Relaxed structures from a DFT study of these cases:
- an N vacancy with added 2 F near the interface of Al2O3 on Al0.25Ga0.75N(0001)
- an N vacancy near the interface of Al2O3 on Al0.25Ga0.75N(0001)

They can include metastable forms and reference structures, such as a clean host or a free molecule. Learned potentials proposed many of the starting structures, and made any amorphous part.

A periodic cell (Al71F2Ga56H4N74O79, net moment 1 μB), relaxed in r2SCAN:
286
Lattice="11.4785 0 0 -0.4415 11.47 0 -0.3357 -0.4538 23.5157" pbc="T T T"
N 3.488 0.881 0.008
N 5.575 3.172 0.023
N 0.796 10.086 0.049
N 8.715 2.396 0.137
N 2.525 3.994 0.119
N 10.94 4.796 0.104
N 7.836 5.492 0.053
N 0.35 1.681 0.18
N 4.712 6.284 0.183
N 6.918 8.589 0.174
N 3.946 9.324 0.245
N 6.531 0.161 0.302
N 1.731 7.073 0.255
N 10.032 7.843 0.319
N 9.106 10.917 0.32
Al 5.17 1.454 0.715
Ga 2.175 2.172 0.713
Ga 10.467 3.004 0.733
Ga 7.344 3.715 0.676
Ga 2.56 10.617 0.745
Ga 4.32 4.46 0.751
Ga 1.212 5.249 0.792
Ga 9.563 5.998 0.801
Ga 6.534 6.761 0.77
Al 3.482 7.562 0.822
Ga 0.35 8.343 0.831
Al 5.664 9.833 0.844
Ga 10.948 11.338 0.787
Al 8.277 0.717 0.868
Ga 8.66 9.09 0.893
N 8.23 0.677 2.746
N 5.163 1.383 2.662
N 2.142 2.158 2.69
N 10.502 2.961 2.688
N 7.389 3.718 2.674
N 4.308 4.479 2.709
N 1.226 5.293 2.743
N 6.513 6.79 2.724
N 3.388 7.539 2.706
N 5.658 9.884 2.726
N 2.541 10.656 2.708
N 10.932 11.366 2.728
N 9.598 6.003 2.752
N 0.381 8.29 2.769
N 8.714 9.085 2.808
Al 6.497 0.171 3.32
Al 3.433 0.92 3.315
Ga 0.349 1.689 3.332
Ga 8.724 2.468 3.344
Ga 5.631 3.187 3.302
Ga 2.54 3.97 3.32
Ga 7.82 5.492 3.348
Ga 4.744 6.269 3.336
Ga 3.868 9.341 3.304
Ga 10.937 4.735 3.365
Al 1.672 7.033 3.352
Ga 10.056 7.795 3.365
Ga 6.943 8.569 3.393
Ga 0.783 10.1 3.356
Ga 9.151 10.885 3.381
N 6.519 0.158 5.223
N 3.395 0.874 5.248
N 1.652 7.021 5.25
N 3.846 9.347 5.247
N 0.293 1.708 5.295
N 8.771 2.463 5.308
N 5.64 3.204 5.263
N 2.538 3.971 5.277
N 10.914 4.688 5.328
N 7.798 5.529 5.304
N 4.79 6.291 5.296
N 10.015 7.822 5.317
N 6.979 8.548 5.346
N 0.789 10.103 5.295
N 9.16 10.828 5.339
Al 2.529 10.561 5.819
Ga 11.378 -0.096 5.946
Ga 8.276 0.668 5.922
Ga 5.191 1.42 5.853
Ga 2.07 2.197 5.888
Al 10.489 2.944 5.94
Ga 7.407 3.721 5.914
Ga 4.314 4.488 5.882
Ga 1.208 5.243 5.93
Ga 9.593 6.01 5.905
Al 6.52 6.793 5.897
Ga 3.421 7.553 5.887
Ga 0.327 8.306 5.908
Al 8.722 9.073 5.918
Ga 5.62 9.85 5.895
N 2.538 10.496 7.691
N 5.157 1.43 7.833
N 4.267 4.468 7.835
N 9.604 5.994 7.85
N 6.524 6.8 7.787
N 3.425 7.585 7.841
N 8.74 9.092 7.819
N -0.059 -0.059 7.92
N 8.266 0.695 7.893
N 2.054 2.212 7.907
N 10.491 2.883 7.861
N 7.426 3.684 7.877
N 1.239 5.206 7.907
N 0.322 8.287 7.858
N 5.566 9.866 7.853
Ga 3.372 0.843 8.137
Ga 4.754 6.279 8.401
Ga 6.949 8.612 8.432
Al 3.842 9.333 8.434
Ga 6.481 0.176 8.504
Al 0.331 1.679 8.545
Al 8.739 2.437 8.468
Ga 5.621 3.216 8.455
Al 2.564 3.966 8.471
Ga 10.895 4.706 8.493
Ga 7.829 5.518 8.457
Ga 1.664 7.039 8.475
Ga 10.036 7.774 8.491
Ga 0.787 10.057 8.504
Ga 9.185 10.876 8.493
F 3.089 0.2 9.928
N 4.778 6.265 10.323
N 3.853 9.333 10.348
N 8.767 2.463 10.364
N 5.638 3.298 10.406
N 2.63 4.064 10.383
N 7.81 5.565 10.41
N 10.019 7.747 10.444
N 6.921 8.714 10.371
N 9.21 10.887 10.449
N 6.419 0.205 10.485
N 0.308 1.693 10.525
N 10.856 4.697 10.475
N 1.671 7.058 10.455
N 0.772 9.973 10.491
Ga 7.444 3.769 10.937
Ga 1.19 5.273 10.874
Al 4.388 4.576 10.998
Ga 6.497 6.882 10.956
Ga 3.489 7.536 10.972
Ga 8.729 9.109 10.997
Al 5.561 9.891 11.001
Ga 8.293 0.67 11.073
Al 10.432 2.947 11.07
Ga 0.277 8.222 11.138
Al 2.481 10.355 11.106
Ga -0.061 -0.198 11.198
Ga 1.879 2.521 11.221
Ga 9.524 6.015 11.183
Ga 5.412 1.63 11.273
F 3.493 1.653 11.408
H 8.233 0.691 12.607
O 1.143 5.071 12.71
O 6.581 7.365 12.726
O 5.296 9.912 12.738
O 7.403 3.462 12.789
O 4.752 4.774 12.755
O 3.844 7.453 12.785
O 9.06 8.978 12.825
O 2.582 10.774 12.836
O 10.422 3.023 12.896
O 8.992 6.129 13.023
O -0.25 10.757 13.009
O 5.005 2.05 13.076
O 1.877 2.59 13.12
O 0.219 7.914 13.058
Al 8.139 7.669 13.558
Al 5.792 3.513 13.72
Al 0.485 3.69 13.749
Al 5.287 8.298 13.701
Al 8.797 2.89 13.796
Al 3.974 6.017 13.833
Al 0.844 6.434 13.8
Al 4.139 10.77 13.86
Al 3.411 2.243 13.991
Al 10.566 9.211 13.952
Al 1.15 11.177 14.182
O 8.726 1.297 14.621
O -0.347 5.38 14.61
O 2.393 6.18 14.689
Al 9.337 5.734 14.805
O 6.96 8.581 14.765
O 5.618 0.326 14.886
O 3.187 0.681 14.898
O 4.188 3.651 14.878
O 5.104 6.783 14.918
O 4.191 9.304 14.862
O 9.604 7.619 15
O 0.479 0.82 15.093
O 6.757 2.94 15.144
O 9.084 3.978 15.107
O 0.776 9.674 15.127
O 9.488 10.208 15.125
Al 10.197 0.46 15.274
Al 7.089 1.095 15.462
O 0.83 3.399 15.466
O 7.522 5.856 15.524
Al 8.011 9.561 15.855
Al 6.51 7.246 16.014
Al 7.536 4.165 16.242
Al 4.573 0.752 16.372
Al -0.144 4.758 16.374
O 7.325 11.041 16.448
Al 2.336 6.355 16.46
Al 0.556 1.956 16.581
Al 4.373 3.895 16.63
Al 4.02 9.035 16.56
O 10.319 1.3 16.798
O 9.733 5.717 16.843
O 2.506 8.105 16.758
Al 0.994 9.139 16.782
O 0.72 6.154 16.921
Al 9.65 7.497 16.925
O 7.986 8.182 16.989
O 6.18 1.361 17.068
O 3.826 2.271 17.103
O 5.306 7.954 17.221
O 5.951 4.453 17.268
O 3.268 5.13 17.321
O 10.81 8.802 17.305
O 3.959 10.668 17.304
O -0.221 3.425 17.595
O 8.507 3.719 17.714
Al 7.188 0.31 17.965
O 1.531 1.339 18
Al 9.629 2.4 17.987
O 1.579 9.825 18.366
Al 9.08 5.273 18.593
O 8.501 1.134 18.687
Al 3.252 2.234 18.789
O 9.732 7.145 18.883
Al 5.068 7.588 18.945
Al 10.278 9.216 18.988
Al 1.528 -0.074 19.109
Al 5.89 4.56 19.097
O 5.909 10.714 19.095
O 2.101 3.596 19.211
O 8.683 10.034 19.206
Al 4.092 10.581 19.222
O -0.625 10.93 19.182
Al 2.925 5.223 19.26
O 4.644 5.932 19.329
O 3.75 8.742 19.262
Al 0.28 3.378 19.364
O 1.695 6.572 19.371
O 3.406 0.535 19.469
O 10.582 2.059 19.511
O 4.77 3.197 19.515
O 10.641 4.861 19.524
Al 1.956 8.378 19.522
Al 9.859 0.396 19.58
O 7.531 5.149 19.59
Al -0.169 6.591 19.704
Al 7.112 9.602 19.717
O 6.505 8.008 19.795
O 0.132 8.444 19.952
O 1.585 -0.338 21.018
O 6.705 1.989 21.197
O 0.546 3.539 21.229
O 3.037 5.036 21.176
O 3.988 10.537 21.19
O 9.29 0.525 21.297
O 2.054 8.596 21.341
O 3.4 2.203 21.43
Al 5.215 2.84 21.411
O 5.789 4.668 21.393
Al 3.182 0.379 21.549
O 8.927 3.765 21.464
Al 7.588 5.047 21.52
O 10.827 6.305 21.467
O 7.226 9.675 21.488
O 8.017 6.844 21.602
O 4.823 7.561 21.586
O 10.013 9.199 21.603
Al 0.475 9.519 21.62
Al 10.584 4.476 21.707
Al 6.623 7.991 21.749
Al 8.323 2.035 21.757
Al 2.236 3.553 21.759
Al 4.467 5.813 21.832
Al 3.674 8.925 21.899
Al 9.623 7.464 22.011
Al 8.737 10.391 22.021
H 0.01 1.207 22.673
H 6.224 -0.307 22.791
H 1.355 6.637 22.75

A periodic cell (Al71F2Ga56H4N74O79, charge +1), relaxed in r2SCAN:
286
Lattice="11.4785 0 0 -0.4415 11.47 0 -0.3357 -0.4538 23.5157" pbc="T T T"
N 3.493 0.886 0.023
N 5.579 3.176 0.047
N 2.53 3.997 0.127
N 10.95 4.795 0.115
N 7.844 5.495 0.07
N 0.802 10.089 0.066
N 0.36 1.681 0.201
N 8.725 2.399 0.151
N 4.713 6.289 0.204
N 6.922 8.593 0.185
N 6.537 0.164 0.32
N 1.738 7.077 0.278
N 10.041 7.842 0.33
N 3.948 9.329 0.258
N 9.113 10.921 0.329
Al 5.177 1.456 0.727
Ga 2.185 2.177 0.724
Ga 10.477 3.005 0.741
Ga 7.352 3.718 0.682
Ga 4.324 4.464 0.762
Ga 1.22 5.252 0.801
Ga 9.572 5.997 0.806
Ga 6.541 6.762 0.775
Al 3.489 7.57 0.841
Ga 0.357 8.347 0.844
Ga 2.566 10.622 0.758
Ga 10.956 11.336 0.799
Al 8.286 0.72 0.877
Ga 8.667 9.091 0.895
Al 5.668 9.835 0.855
N 5.177 1.385 2.683
N 2.161 2.161 2.712
N 10.521 2.962 2.701
N 7.404 3.719 2.688
N 4.321 4.482 2.729
N 6.527 6.789 2.736
N 3.404 7.549 2.734
N 5.667 9.885 2.745
N 2.559 10.662 2.731
N 10.954 11.364 2.747
N 8.248 0.677 2.759
N 1.246 5.295 2.76
N 9.618 6.003 2.764
N 0.402 8.296 2.79
N 8.73 9.083 2.815
Al 6.514 0.173 3.33
Al 3.452 0.923 3.335
Ga 0.366 1.69 3.339
Ga 8.742 2.47 3.346
Ga 5.647 3.189 3.31
Ga 2.556 3.973 3.335
Ga 4.759 6.273 3.347
Ga 3.879 9.351 3.334
Ga 10.957 4.736 3.373
Ga 7.839 5.493 3.35
Al 1.69 7.035 3.37
Ga 10.076 7.796 3.367
Ga 6.958 8.569 3.394
Ga 0.811 10.103 3.38
Ga 9.17 10.883 3.381
N 6.543 0.16 5.237
N 3.423 0.881 5.284
N 0.321 1.709 5.309
N 8.798 2.465 5.312
N 5.663 3.204 5.279
N 2.562 3.969 5.303
N 10.946 4.688 5.341
N 7.827 5.529 5.31
N 4.808 6.292 5.314
N 1.681 7.021 5.275
N 10.051 7.82 5.322
N 7.001 8.545 5.348
N 3.859 9.364 5.295
N 0.837 10.108 5.335
N 9.19 10.823 5.341
Ga -0.073 -0.098 5.945
Ga 8.309 0.668 5.913
Ga 5.224 1.422 5.87
Ga 2.093 2.195 5.9
Al 10.514 2.945 5.946
Ga 7.434 3.722 5.916
Ga 4.341 4.488 5.898
Ga 1.235 5.244 5.947
Ga 9.624 6.01 5.905
Al 6.545 6.789 5.898
Ga 3.447 7.558 5.909
Ga 0.357 8.308 5.923
Al 8.749 9.064 5.908
Ga 5.652 9.848 5.904
Al 2.562 10.588 5.886
N 6.551 6.785 7.786
N 8.774 9.063 7.801
N 2.586 10.574 7.82
N -0.025 -0.066 7.909
N 8.317 0.69 7.874
N 5.209 1.424 7.862
N 2.079 2.208 7.938
N 10.521 2.883 7.866
N 7.458 3.681 7.875
N 4.301 4.458 7.854
N 1.279 5.203 7.934
N 9.648 5.99 7.85
N 3.458 7.603 7.871
N 0.372 8.299 7.879
N 5.608 9.856 7.857
Ga 3.43 0.906 8.202
Ga 7.869 5.513 8.448
Ga 4.786 6.275 8.412
Ga 6.988 8.59 8.424
Ga 6.556 0.157 8.505
Al 0.339 1.665 8.546
Al 8.765 2.431 8.471
Ga 5.667 3.211 8.48
Al 2.6 3.956 8.483
Ga 10.927 4.7 8.505
Ga 1.702 7.038 8.497
Ga 10.079 7.769 8.493
Al 3.892 9.351 8.467
Ga 0.812 10.071 8.534
Ga 9.22 10.847 8.458
N 4.793 6.241 10.332
N 6.561 0.145 10.447
N 8.778 2.465 10.359
N 5.665 3.238 10.425
N 2.677 3.952 10.407
N 7.858 5.56 10.391
N 10.097 7.732 10.442
N 6.965 8.664 10.358
N 3.883 9.408 10.37
N 9.275 10.811 10.377
F 3.232 0.735 10.527
N 0.313 1.663 10.513
N 10.902 4.677 10.478
N 1.723 7.027 10.474
N 0.872 10.026 10.503
Ga 7.468 3.78 10.938
Ga 1.238 5.226 10.901
Al 4.417 4.526 11.02
Ga 6.53 6.846 10.958
Ga 3.532 7.559 10.975
Ga 8.776 9.069 10.98
Al 5.647 9.873 10.989
Ga 8.434 0.645 11.125
Al 10.438 2.929 11.082
Ga 1.925 2.399 11.189
Ga 9.572 6.004 11.186
Ga 0.349 8.235 11.151
Al 2.545 10.45 11.175
Ga -0.504 11.251 11.208
Ga 5.649 1.563 11.374
H 9.186 0.71 12.493
O 1.169 5.028 12.728
O 6.624 7.322 12.719
O 5.373 9.866 12.722
F 6.841 1.135 12.769
O 4.55 2.177 12.799
O 7.33 3.598 12.78
O 4.717 4.82 12.758
O 3.872 7.491 12.781
O 9.088 8.963 12.808
O 10.367 3.06 12.887
O 2.647 10.827 12.902
O 1.778 2.467 13.036
O 9.043 6.117 13.01
O -0.195 10.718 12.988
O 0.251 7.896 13.052
Al 8.182 7.647 13.555
Al 5.649 3.475 13.65
Al 0.419 3.664 13.735
Al 5.354 8.259 13.703
Al 8.696 2.887 13.765
Al 3.963 6.053 13.828
Al 0.835 6.404 13.807
Al 4.214 10.687 13.814
Al 3.237 2.248 14.048
Al 10.58 9.213 13.962
Al 1.55 -0.25 14.243
O 8.647 1.314 14.634
O -0.358 5.332 14.597
O 2.392 6.205 14.679
O 6.98 8.549 14.743
O 5.412 0.435 14.82
Al 9.328 5.702 14.819
O 4.109 3.618 14.865
O 5.113 6.769 14.917
O 4.268 9.286 14.866
O 0.359 0.843 15.043
O 2.966 0.785 15.042
O 9.623 7.606 14.987
O 6.657 2.945 15.062
O 9.026 3.953 15.086
O 0.748 9.691 15.142
O 9.458 10.211 15.106
Al 10.102 0.476 15.269
Al 6.972 1.096 15.36
O 0.869 3.375 15.433
O 7.525 5.855 15.527
Al 7.991 9.553 15.839
Al 6.516 7.237 16.022
Al 7.483 4.144 16.195
Al 4.445 0.782 16.367
Al -0.121 4.753 16.367
O 7.207 11.011 16.362
Al 2.338 6.383 16.452
Al 0.524 1.934 16.564
Al 4.33 3.902 16.615
Al 4.028 9.044 16.562
O 2.505 8.131 16.74
O 10.28 1.282 16.805
O 9.743 5.702 16.82
Al 0.984 9.148 16.794
O 0.714 6.18 16.876
Al 9.654 7.488 16.918
O 6.114 1.358 16.997
O 7.987 8.177 16.974
O 3.787 2.306 17.146
O 5.918 4.446 17.24
O 5.305 7.952 17.223
O 3.248 5.149 17.317
O 10.799 8.805 17.308
O 3.915 10.677 17.29
O -0.23 3.416 17.564
O 8.466 3.721 17.683
Al 7.126 0.307 17.892
O 1.482 1.331 18.001
Al 9.573 2.392 17.963
O 1.56 9.827 18.384
O 8.448 1.105 18.643
Al 9.068 5.261 18.569
Al 3.263 2.255 18.835
O 9.72 7.127 18.866
Al 5.059 7.591 18.949
Al 10.262 9.22 18.988
Al 1.5 -0.067 19.117
Al 5.883 4.56 19.068
O 5.877 10.721 19.065
O 2.09 3.603 19.224
O 8.662 10.027 19.205
Al 4.063 10.582 19.213
O -0.651 10.933 19.202
Al 0.258 3.358 19.345
Al 2.91 5.235 19.262
O 4.639 5.93 19.325
O 3.733 8.74 19.261
O 1.675 6.575 19.361
O 3.385 0.542 19.475
O 10.516 2.072 19.492
O 4.782 3.2 19.536
O 10.634 4.851 19.506
Al 1.936 8.378 19.533
Al 9.815 0.394 19.557
O 7.519 5.141 19.585
Al -0.189 6.584 19.701
Al 7.083 9.63 19.721
O 6.488 8.027 19.805
O 0.11 8.439 19.961
O 1.572 -0.334 21.033
O 6.703 1.993 21.224
O 0.531 3.516 21.226
O 3.025 5.048 21.185
O 3.975 10.537 21.192
O 9.274 0.527 21.29
O 3.397 2.209 21.434
Al 5.218 2.853 21.421
O 5.784 4.678 21.426
O 2.041 8.594 21.352
O 8.922 3.771 21.475
Al 7.581 5.051 21.516
O 10.813 6.293 21.465
O 7.211 9.691 21.496
Al 3.175 0.382 21.552
O 8.01 6.848 21.608
O 4.815 7.564 21.6
O 10.006 9.199 21.624
Al 0.463 9.523 21.629
Al 10.581 4.467 21.709
Al 6.617 7.999 21.748
Al 8.325 2.039 21.765
Al 2.225 3.557 21.756
Al 4.46 5.817 21.847
Al 3.664 8.927 21.905
Al 9.621 7.461 22.018
Al 8.732 10.397 22.024
H 0.024 1.206 22.694
H 6.23 -0.305 22.809
H 1.368 6.643 22.772

A periodic cell (Al71F2Ga56H4N74O79, charge +1), relaxed in r2SCAN:
286
Lattice="11.4785 0 0 -0.4415 11.47 0 -0.3357 -0.4538 23.5157" pbc="T T T"
N 3.488 0.89 0.019
N 5.574 3.181 0.042
N 2.527 4.003 0.123
N 10.944 4.798 0.113
N 7.839 5.498 0.069
N 0.798 10.095 0.065
N 0.352 1.686 0.198
N 8.72 2.401 0.152
N 4.707 6.293 0.206
N 6.916 8.595 0.187
N 6.532 0.167 0.318
N 1.73 7.084 0.277
N 10.035 7.847 0.332
N 3.942 9.331 0.256
N 9.108 10.924 0.333
Al 5.171 1.461 0.725
Ga 2.178 2.182 0.718
Ga 10.471 3.011 0.743
Ga 7.347 3.723 0.682
Ga 4.319 4.468 0.763
Ga 1.214 5.258 0.798
Ga 9.567 6.002 0.807
Ga 6.535 6.766 0.778
Al 3.481 7.575 0.842
Ga 0.35 8.355 0.848
Ga 2.561 10.626 0.756
Ga 10.951 11.342 0.8
Al 8.28 0.723 0.878
Ga 8.661 9.095 0.899
Al 5.661 9.838 0.855
N 5.168 1.396 2.678
N 2.149 2.171 2.704
N 10.51 2.973 2.702
N 7.396 3.73 2.687
N 4.312 4.494 2.727
N 6.519 6.801 2.737
N 3.393 7.561 2.732
N 5.657 9.894 2.745
N 2.548 10.672 2.726
N 10.943 11.374 2.748
N 8.237 0.686 2.759
N 1.233 5.307 2.755
N 9.608 6.016 2.764
N 0.389 8.308 2.792
N 8.72 9.094 2.817
Al 6.502 0.183 3.329
Al 3.439 0.934 3.328
Ga 0.356 1.701 3.338
Ga 8.731 2.478 3.346
Ga 5.638 3.201 3.306
Ga 2.543 3.984 3.327
Ga 4.749 6.288 3.344
Ga 3.868 9.363 3.334
Ga 10.945 4.749 3.372
Ga 7.829 5.506 3.351
Al 1.677 7.047 3.368
Ga 10.064 7.809 3.374
Ga 6.948 8.581 3.4
Ga 0.8 10.116 3.384
Ga 9.159 10.893 3.384
N 6.526 0.175 5.237
N 3.406 0.899 5.27
N 0.306 1.725 5.307
N 8.783 2.477 5.314
N 5.65 3.224 5.274
N 2.544 3.986 5.289
N 10.925 4.706 5.338
N 7.813 5.548 5.31
N 4.796 6.316 5.308
N 1.663 7.038 5.271
N 10.033 7.84 5.329
N 3.842 9.383 5.292
N 0.821 10.127 5.337
N 9.172 10.84 5.344
N 6.988 8.565 5.356
Ga 11.386 -0.081 5.949
Ga 8.291 0.681 5.917
Ga 5.202 1.441 5.857
Ga 2.08 2.212 5.894
Al 10.501 2.962 5.94
Ga 7.424 3.742 5.908
Ga 4.321 4.513 5.877
Ga 1.217 5.259 5.938
Ga 9.607 6.031 5.913
Al 6.532 6.808 5.901
Ga 3.429 7.579 5.907
Ga 0.342 8.326 5.927
Al 8.735 9.086 5.925
Ga 5.633 9.864 5.907
Al 2.547 10.612 5.888
N 5.184 1.458 7.842
N 4.275 4.495 7.827
N 6.54 6.81 7.791
N 8.759 9.1 7.825
N 2.571 10.606 7.816
N -0.055 -0.043 7.912
N 8.286 0.706 7.887
N 2.061 2.235 7.922
N 10.504 2.902 7.86
N 7.45 3.705 7.869
N 1.254 5.217 7.917
N 9.626 6.017 7.86
N 3.435 7.627 7.862
N 0.352 8.322 7.877
N 5.584 9.877 7.863
Ga 3.407 0.935 8.224
Ga 5.644 3.258 8.423
Ga 4.766 6.307 8.404
Ga 6.97 8.616 8.436
Ga 6.511 0.183 8.483
Al 0.328 1.687 8.532
Al 8.753 2.448 8.458
Al 2.581 3.984 8.468
Ga 10.907 4.723 8.499
Ga 7.851 5.535 8.464
Ga 1.678 7.051 8.49
Ga 10.067 7.797 8.512
Al 3.86 9.373 8.48
Ga 0.8 10.098 8.533
Ga 9.2 10.88 8.494
N 8.778 2.456 10.349
N 4.786 6.265 10.317
F 3.415 1.083 10.439
N 5.627 3.286 10.364
N 2.668 3.986 10.394
N 7.826 5.548 10.416
N 1.689 7.008 10.445
N 6.941 8.703 10.37
N 3.859 9.404 10.366
N 9.222 10.884 10.448
N 6.442 0.199 10.459
N 0.322 1.684 10.499
N 10.872 4.688 10.475
N 10.065 7.76 10.46
N 0.83 10.061 10.466
Ga 7.44 3.745 10.921
Ga 1.215 5.225 10.886
Al 4.408 4.572 10.996
Ga 6.509 6.87 10.971
Ga 3.492 7.555 10.999
Ga 8.749 9.101 11.014
Al 5.588 9.887 10.982
Ga 8.307 0.671 11.069
Ga 5.342 1.584 11.122
Al 10.443 2.937 11.058
Ga -0.049 -0.2 11.191
Ga 1.951 2.403 11.154
Ga 9.549 6.02 11.196
Ga 0.348 8.229 11.196
Al 2.453 10.152 11.393
F 2.123 8.778 12.377
H 8.257 0.656 12.601
O 7.323 3.323 12.74
O 1.151 4.986 12.713
O 6.667 7.337 12.73
O 4.062 7.372 12.741
O 5.364 9.891 12.721
O 4.724 2.039 12.821
O 4.769 4.734 12.751
O 9.062 8.983 12.837
O 10.39 2.968 12.877
O 2.701 11.12 12.882
O 1.857 2.443 13.018
O 9.011 6.073 13.022
O -0.181 10.706 12.981
O 0.042 7.769 13.078
Al 8.203 7.636 13.58
Al 5.692 3.392 13.652
Al 0.458 3.613 13.726
Al 5.373 8.257 13.701
Al 8.743 2.834 13.766
Al 4.029 6 13.821
Al 0.815 6.359 13.802
Al 4.228 10.736 13.815
Al 3.312 2.141 14.008
Al 10.579 9.187 13.956
Al 1.577 -0.256 14.238
O 8.665 1.258 14.618
O -0.366 5.276 14.589
O 2.42 6.183 14.619
O 5.507 0.439 14.815
O 4.15 3.527 14.843
Al 9.33 5.674 14.821
O 6.972 8.548 14.771
O 4.25 9.299 14.837
O 0.39 0.827 15.048
O 5.122 6.744 14.953
O 9.584 7.573 15.002
O 3.028 0.747 15.098
O 6.688 2.908 15.091
O 9.018 3.925 15.071
O 0.768 9.67 15.119
O 9.479 10.185 15.13
Al 10.136 0.443 15.286
O 0.891 3.352 15.431
Al 7.027 1.082 15.454
O 7.532 5.833 15.55
Al 8.003 9.536 15.862
Al 6.525 7.223 16.039
Al 7.49 4.128 16.207
Al 4.477 0.772 16.386
Al -0.097 4.742 16.357
Al 2.373 6.375 16.395
O 7.255 11.008 16.413
Al 4.042 9.041 16.54
Al 0.55 1.929 16.569
Al 4.338 3.875 16.596
O 2.53 8.117 16.717
O 10.295 1.289 16.797
O 9.765 5.677 16.822
O 0.739 6.191 16.802
Al 0.998 9.115 16.773
Al 9.655 7.463 16.919
O 6.137 1.338 17.047
O 7.992 8.162 16.997
O 3.814 2.291 17.164
O 5.921 4.42 17.238
O 5.316 7.963 17.226
O 3.253 5.13 17.28
O 10.809 8.78 17.294
O 3.95 10.662 17.295
O -0.205 3.415 17.567
O 8.481 3.705 17.685
Al 7.15 0.29 17.946
O 1.498 1.321 17.998
Al 9.6 2.388 17.973
O 1.565 9.807 18.364
Al 9.077 5.248 18.571
O 8.475 1.108 18.663
Al 3.284 2.249 18.849
O 9.724 7.11 18.86
Al 5.059 7.586 18.945
Al 10.275 9.217 18.969
Al 1.516 -0.082 19.103
Al 5.885 4.551 19.064
O 5.892 10.7 19.094
O 2.104 3.599 19.218
Al 2.911 5.234 19.243
O 8.675 10.019 19.203
Al 4.077 10.566 19.221
O -0.638 10.926 19.183
Al 0.276 3.358 19.349
O 4.636 5.921 19.3
O 1.666 6.566 19.341
O 3.732 8.729 19.272
O 3.397 0.527 19.472
O 10.547 2.063 19.495
O 4.796 3.191 19.546
O 10.64 4.842 19.512
Al 1.935 8.37 19.528
Al 9.839 0.39 19.571
O 7.522 5.131 19.579
Al -0.192 6.58 19.708
Al 7.103 9.597 19.723
O 6.489 8.005 19.808
O 0.108 8.434 19.955
O 1.576 -0.344 21.022
O 6.704 1.985 21.227
O 0.538 3.521 21.227
O 3.027 5.05 21.176
O 3.975 10.529 21.197
O 9.285 0.524 21.296
O 2.036 8.582 21.35
O 3.393 2.206 21.424
Al 5.222 2.851 21.424
O 5.784 4.68 21.425
O 8.922 3.766 21.473
Al 7.581 5.049 21.515
O 10.811 6.292 21.467
O 7.225 9.674 21.495
Al 3.175 0.377 21.55
O 8.012 6.843 21.609
O 4.813 7.558 21.6
O 10.012 9.198 21.627
Al 0.462 9.519 21.629
Al 10.582 4.465 21.708
Al 8.326 2.035 21.768
Al 2.231 3.56 21.755
Al 6.615 7.99 21.754
Al 4.457 5.814 21.853
Al 3.66 8.92 21.903
Al 9.619 7.462 22.021
Al 8.735 10.393 22.029
H 0.013 1.211 22.692
H 6.224 -0.302 22.807
H 1.36 6.653 22.771
